Computed values

DFT-PBEsol run on trigonal RbKLiRhH₆ (P3m1, no. 156) finished: Voigt–Reuss–Hill shear modulus = 10.79 GPa, polycrystalline Young's modulus (Hill) = 26.79 GPa, elastic modulus C11 = 38.14 GPa, elastic modulus C12 = 11.70 GPa, elastic modulus C13 = -1.62 GPa
vdW-DF3-opt2 run on cubic Na₂AuBr (Fm-3m, no. 225) finished: lowest optical phonon frequency at Γ (imaginary shown as negative) = 64.78 cm-1
GFN1-xTB (tight binding) run on SnGe3C6 (I-4m2) finished: Voigt–Reuss–Hill shear modulus = 115.3 GPa, polycrystalline Young's modulus (Hill) = 288.6 GPa, elastic modulus C11 = 369.5 GPa, elastic modulus C12 = 67.29 GPa, elastic modulus C13 = 133.6 GPa
DFT-HSE06 run on monoclinic In₂PbBr₂I₂ (C2/m, no. 12), biaxially strained by +1.6% in the (100) plane finished: calculated lowest direct band-gap energy E_dir = 2.214 eV